DFT results

Within WC, Pb2Cd6Se4Te3S (Fmm2) (remark: doubtful: it includes the strain energy of another functional's geometry) is found to have an energy of mixing from PbCd3Se2Te2 and PbCd3Se2S2 in the Pmm2 structure of -2.250 meV/atom.